Simulation summary

| compound | case | functional | remark | quadrupole coupling C_Q of ¹¹⁵In [MHz] |
|---|---|---|---|---|
| InGaZnO4 (amorphous, quench rate = 270 K/ps) | In atom (bonded to 6 O; to 5 O without the defect; 2.91 Å from the defect) at interstitial H (charge -1; as a hydroxyl; nearest metals Zn at 2.1 Å, Ga at 2.3 Å, Ga at 2.5 Å, In at 2.9 Å and In at 3.2 Å) | LAK on r²SCAN geometries | such values missed their lab check, which had only other elements; a learned potential made the glass; metals trap two of the electrons, and in HSE06 such forms are almost never as stable as charge +1; includes a lasting rearrangement of the glass | 147 |